Compound & Method & Result \\
\hline
Ti(N(CH3)2)4 adsorbed on Si-terminated C54-TiSi2(111) & rev-vdW-DF2 & zero-point energy change on adsorption 0.16 eV; net Bader charge on the adsorbate -0.59 e; work function change on adsorption (one adsorbate per 1.82 nm²) -1.10 eV; highest harmonic wavenumber of the adsorbate 3033 cm-1 \\
atomic I adsorbed on Si-terminated tetragonal MoSi2(112) & rev-vdW-DF2 & zero-point energy change on adsorption 0.01 eV; net Bader charge on the adsorbate -0.46 e; work function change on adsorption (one adsorbate per 1.24 nm²) 0.27 eV; highest harmonic wavenumber of the adsorbate 132 cm-1 \\
cyclo[C(CH2CH3)CH2CH2CH2CH2CH] adsorbed on Ru(10-15) & rev-vdW-DF2 & zero-point energy change on adsorption -0.1 eV; net Bader charge on the adsorbate -0.19 e; work function change on adsorption (one adsorbate per 1.35 nm²) -0.86 eV; highest harmonic wavenumber of the adsorbate 3025 cm-1 \\
CH2CHCCH adsorbed on Mo(321) & rev-vdW-DF2 & zero-point energy change on adsorption 0 eV; net Bader charge on the adsorbate -1.63 e; work function change on adsorption (one adsorbate per 1.11 nm²) -0.29 eV; highest harmonic wavenumber of the adsorbate 3017 cm-1 \\